compound  symmetry  case  functional  remark  result
zinc-blende cadmium(II) telluride  #216  Re_Cd center, total spin moment of 4 μB in the +1 charge state and 5 μB in the 0 charge state, with a metastable structure in the +1 charge state  HISS  from an extrapolated curve; such barriers missed their lab check, and real ones can be far lower  classical hole trapping barrier from configuration-coordinate potential energy curves, defect charge 0 before capture 0.06 eV
platinum dialuminide  #225  Cu_Pt center, Δμi ≤ 0 and vacancy E_f ≥ 0 as the only bounds on the rich limits, no limits from other compounds  PBEsol on r²SCAN geometries  not checked against measurements  solution energy of Cu under Pt-rich conditions, relative to bulk Cu 2.04 eV; solution energy of Cu under Al-rich conditions, relative to bulk Cu -0.55 eV
clean AlAs(001)-c(4×4)β surface  -  reaction SiH4(g) → SiH3* + H* (dissociative adsorption) at the two atoms of one dimer (bare As and bare As), middle dimer of its block, 1.28 nm² cell  r²SCAN+rVV10  its k-points omit Γ, so the gap may be too wide  E_HOMO (slab, vs. vacuum, before reaction) -5.33 eV; energy of the slab's lowest unoccupied state relative to the vacuum level before reaction -4.15 eV
non-crystalline InGaZnO₄  -  O atom (bonded to 1 Ga and 2 Zn; 2.66 Å from the defect) at an O vacancy holding one H (charge -1; as H on metal; the missing O was bonded to 1 In, 1 Ga and 1 Zn; nearest metals Zn at 1.7 Å, In at 1.9 Å, Ga at 2.3 Å, Ga at 2.6 Å and Ga at 3.1 Å)  DFT-r2SCAN  such values missed their lab check; a learned potential made the glass; it may ionize in a larger cell; metals trap two of the electrons, and in HSE06 such forms are almost never as stable as charge +1  nuclear quadrupole coupling constant C_Q of ¹⁷O 4.47 MHz; electric field gradient asymmetry parameter 0.85
titanium(IV) carbide  #225  Pᵢ center, lowest-energy P defect, P replaces C by kick-out, CN = 1 C + 6 Ti, off-lattice displacement of host C  DFT-r2SCAN  -  lowest of the three local vibrational mode energies of P (host atoms fixed) 51 meV; P LVM energy (middle of 3 modes, fixed host) 54 meV; highest vibrational mode energy ħω of P (host atoms fixed) 58 meV
monoclinic ZrO2  P21/c  Mg on Zr's site next to a vacancy of O, charge +1, spin 1/2, on the O site with 3 Zr at a mean 2.09 Å, about C1 symmetry, nucleus: O with 2 Zr at 2.01 to 2.12 Å and 1 Mg at 2.12 Å, 2.57 Å from the atom with the most spin  DD-PBE0 on HSE06 geometries  this charge is never the stable one  isotropic ¹⁷O HFCC -17.8 MHz; anisotropic part b of the ¹⁷O hyperfine interaction (A∥ = a_iso + 2b) -13.7 MHz; ¹⁷O nuclear quadrupole coupling e²Qq/h 1.70 MHz; atomic spin population (Voronoi partitioning) 0.080 electrons
amorphous gallium zinc oxide with an atomic Ga:Zn ratio of 2:1  -  O atom (neighbours Ga at 1.90 Å (which has 4 O), Ga at 1.91 Å (4 O), Zn at 1.97 Å (4 O), Zn at 2.14 Å (5 O)), quenched, defect-free, sample ID 6  DFT-r2SCAN  not checked against measurements; a learned potential made the glass  initial-state O 1s binding energy relative to the average for oxygen in the defect-free film 0.83 eV
amorphous Al₂O₃ with an amorphous HfO₂ overlayer  -  O atom (bonded to 3 Al at 1.76 to 1.89 Å; 2.3 Å from the defect's centre; 1.9 Å into the amorphous Al2O3 from the interface) at an O vacancy (charge 0; 0.1 Å into the amorphous Al2O3 from the interface) in a stack  HSE06 ΔSCF  atoms' shifts narrowly missed their lab check; one small model of the interface; a lower structure may be missing  O 1s chemical shift from the average binding energy in the bulk-like region of the amorphous Al₂O₃ in the absence of the defect -0.20 eV